DFT results

1. ordered W0.5Mo0.5Ge0.5Si1.5 [P4mm], (110) face, 9.2-Å-thick slab: PW91 (remark: doubtful: it includes the strain energy of another functional's geometry) surface energy per unit area 2.05 J/m2
2. ThCo2As2, thin (100)-oriented layer, approximately 8 Å thick, indexed in the ordered unit cell, with Ru on the outermost Co sites: r2SCAN (remark: doubtful) E_vac − E_F 3.94 eV